First-principles data

1. F diffusion along the Σ9 (114)[1-10] symmetric tilt grain boundary in fcc Ir: r²SCAN (remark: this method missed its lab check) energy barrier for migration along [1-10] of the pair formed by F on an Ir site and an Ir vacancy 1.68 eV, energy barrier for migration along [22-1] of the pair formed by F on an Ir site and an Ir vacancy 3.00 eV, F interstitial migration barrier along [1-10] 0.29 eV, F interstitial migration barrier along [22-1] 3.00 eV